Simulation summary

* a free-standing (011) film of 8 cation layers cut from monoclinic (P21/c) ZrO2, with 3 H2O taken up on each face per 38 Å² cell: one-shot HSE06 on r2SCAN+rVV10 orbitals and geometries (remark: not checked against measurements) energy measured from the monoclinic (P21/c) bulk and a reservoir of free H2O at 0 K -40.6 meV per cation